{"compound": "NbRhNi", "space_group": "Amm2", "system": "titanium replacing niobium (next to 2 Nb, 4 Ni and 6 Rh), 25% Ti", "method": "r2SCAN+rVV10", "average DOS within approximately ±0.4 eV of the Fermi level [states/eV per atom]": 0.648}
{"compound": "LaMoO4", "space_group": "C2/c", "method": "DFT-r2SCAN", "average DOS within approximately ±0.4 eV of the Fermi level [states/eV per atom]": 0.206, "spin polarization around the Fermi energy [%]": 97.06, "largest local magnetic moment (spin contribution) [μ_B]": 0.542}
{"compound": "Zr4NiSn", "space_group": "P4/mcc", "system": "lead replacing tin, 1 in 4", "method": "DFT-r2SCAN", "a-axis length [angstrom]": 6.693, "lattice parameter c [angstrom]": 5.626, "mean distance between the dopant and its 10 nearest neighbours [angstrom]": 3.000, "relative change in volume per atom [%]": 0.616}
{"compound": "Ti5Sb", "space_group": "Cmmm", "system": "(100) surface, 12.0 Å film", "method": "DFT-PBEsol", "average DOS within approximately ±0.2 eV of the Fermi level [states/eV per atom]": 1.323}